Calculated properties

Task: estimate the AM05 result for Ag [Fm-3m].
Answer: DOS within ~0.2 eV of EF 0.262 states/eV per atom, mean Fermi velocity ⟨vF⟩ 14.20 10⁵ m/s, Voigt–Reuss–Hill shear modulus 35.36 GPa, modulus of elasticity (Hill average) 96.21 GPa, second-order elastic constant C11 139.6 GPa and second-order elastic constant C12 102.4 GPa
Experiment gives Ag (Fm-3m) a shear modulus of 30 GPa (fcc), a Young's modulus of 79 GPa (polycrystal, 291 K, worked, static or longitudinal vibrations), a C11 of 120 GPa (fcc, single crystal, 298 K) and a C12 of 93.67 GPa (single crystal, 293 K, adiabatic).

Q: What does GFN1-xTB (tight binding) give for GeSi4C5 [#160] (at 5 gigapascals)?
A: The DOS within ~0.2 eV of EF is 0.150 states/eV per atom.

Task: estimate the r²SCAN result for Hf2V2WMo [#12].
Answer: DOS within ~0.2 eV of EF 1.101 states/eV per atom

Q: What does PBE give for BaAu2 [#191]?
A: The DOS within ~0.2 eV of EF is 0.303 states/eV per atom, the mean Fermi velocity ⟨vF⟩ is 7.070 10⁵ m/s, the ħω_p (directional average) is 4.095 eV, the intraband plasma energy for polarisation parallel to the basal plane is 4.490 eV, the unscreened plasma frequency along c is 3.158 eV and the (ρλ)_avg over directions is 24.36 10⁻¹⁶ Ω m².

Q: What does PBE give for HfTa2ZrSi4 [#25]?
A: The DOS within ~0.2 eV of EF is 0.455 states/eV per atom.

Q: What does PBEsol give for rock-salt carborundum?
A: The DOS within ~0.2 eV of EF is 0.139 states/eV per atom, the Voigt–Reuss–Hill shear modulus is 212.8 GPa, the modulus of elasticity (Hill average) is 500.9 GPa, the second-order elastic constant C11 is 420.6 GPa, the second-order elastic constant C12 is 177.1 GPa and the second-order elastic constant C44 is 309.3 GPa.
Experimentally, SiC (phase not stated) has a shear modulus of 190 GPa (ceramic, approximate value). Experimentally, SiC (α, P63mc) has a Young's modulus of 414 GPa (ceramic).

Q: What does PBEsol give for Sn2CGe [R3m] (+1% uniaxial strain along [1-100])?
A: The DOS within ~0.2 eV of EF is 0.190 states/eV per atom, the mean Fermi velocity ⟨vF⟩ is 4.395 10⁵ m/s, the energy difference ΔE with respect to the unstrained lattice is 0.500 meV atom⁻¹ and the uniaxial stress σ (positive in tension) is 0.848 GPa.

Task: estimate the revPBE result for Mn [Fm-3m] (remark: doubtful).
Answer: DOS within ~0.2 eV of EF 1.496 states/eV per atom and mean Fermi velocity ⟨vF⟩ 3.955 10⁵ m/s

Q: What does PBE give for Pt4GeSi3 [#6] (uniaxial strain ε = +1% along [010])?
A: The DOS within ~0.2 eV of EF is 0.230 states/eV per atom, the energy difference ΔE with respect to the unstrained lattice is 0.682 meV atom⁻¹ and the uniaxial stress σ (positive in tension) is 1.274 GPa.

Task: estimate the PBEsol result for ZrHfNbN3 [Imm2] (on the lattice of ZrTiNbN3).
Answer: DOS within ~0.2 eV of EF 0.313 states/eV per atom

Task: estimate the rev-vdW-DF2 result for TlAl2CSb [P4mm].
Answer: DOS within ~0.2 eV of EF 0.421 states/eV per atom

Q: What does LDA give for Pt3Ag [Cmmm]?
A: The DOS within ~0.2 eV of EF is 0.883 states/eV per atom.

Q: What does LDA (VWN) give for L12 PdCu3 [#221] ((111) biaxial strain, ε = +1%)?
A: The DOS within ~0.2 eV of EF is 0.374 states/eV per atom and the mean Fermi velocity ⟨vF⟩ is 6.297 10⁵ m/s.

Q: What does PBEsol give for Zr2InC MAX phase [P63/mmc]?
A: The DOS within ~0.2 eV of EF is 0.281 states/eV per atom.

Q: What does optB86b-vdW give for TaNb3C4 [P-6m2] (+1.6% biaxial strain in the (0001) plane) (remark: doubtful)?
A: The DOS within ~0.2 eV of EF is 0.476 states/eV per atom.

Q: What does PBEsol+D3(BJ) give for B2 LaMg?
A: The DOS within ~0.2 eV of EF is 0.936 states/eV per atom and the mean Fermi velocity ⟨vF⟩ is 4.001 10⁵ m/s.